First-principles data

| formula | symmetry | case | theory | cubic-to-harmonic force ratio in percent at classical thermal displacements | percentage contribution of four-phonon processes to the scattering of heat-carrying phonons | percentage of lattice thermal conductivity from wave-like tunnelling |
|---|---|---|---|---|---|---|
| La2HfSe5 | Pnma | at 600 K | DFT-r2SCAN | 22 | 16 | 37 |
| AsCuGa2Te2 | #119 | T = 600 K | r2SCAN+rVV10 | 27 | 23 | 2 |
| Li5N4Re | #59 | T = 600 K | DFT-r2SCAN | 24 | 8 | 16 |
| Ag2AlGaO4 | #82 | T = 300 K | DFT-r2SCAN | 19 | 40 | 29 |
| CaO5Ti2 | #59 | T = 600 K | DFT-r2SCAN | 22 | 13 | 19 |
| CaIn4MgS8 | #160 | T = 300 K | DFT-r2SCAN | 20 | 8 | 15 |
| Hf2N2Se | #194 | T = 600 K | DFT-r2SCAN | 18 | 10 | 2 |
| La2GaAlO6 | C2/m | at 600 K | DFT-r2SCAN | 18 | 18 | 28 |
| BiCa2O6Y | #146 | T = 300 K | DFT-r2SCAN | 16 | 3 | 4 |
| CrGaSe3 | #62 | T = 300 K | DFT-r2SCAN | 17 | 5 | 1 |
| Ba2BiCa2OP | #107 | T = 300 K | r2SCAN+rVV10 | 16 | 12 | 5 |
| InNiO6Te | #102 | T = 300 K | r2SCAN+U | 15 | 4 | 4 |
| OZr3 | #167 | T = 300 K | DFT-r2SCAN | 13 | 4 | 1 |
| As2O9Zr2 | #64 | T = 300 K | DFT-r2SCAN | 14 | 23 | 20 |
| IKO4 | #88 | T = 300 K | DFT-r2SCAN | 17 | 11 | 18 |
| AlO4Ta | #14 | T = 600 K | DFT-r2SCAN | 18 | 13 | 18 |
| MgGeN2 | I-42d | at 600 K | DFT-r2SCAN | 20 | 4 | 1 |
| CuGd2KS4 | #63 | T = 600 K | DFT-r2SCAN | 29 | 21 | 14 |
| GaLiO8W2 | #13 | T = 300 K | DFT-r2SCAN | 13 | 6 | 13 |
| CrIn2S4 | #74 | T = 300 K | DFT-r2SCAN | 21 | 7 | 5 |
| Ca2CuO8Rh3 | #8 | T = 600 K | DFT-r2SCAN | 23 | 10 | 8 |
| LiScPdGe | F-43m | at 600 K | DFT-r2SCAN | 22 | 12 | 5 |
| Ba3CaMo2O9 | C2 | at 600 K | r2SCAN+U | 24 | 17 | 42 |
| zircon-type ScVO4 | I41/amd | at 300 K | DFT-r2SCAN | 14 | 14 | 19 |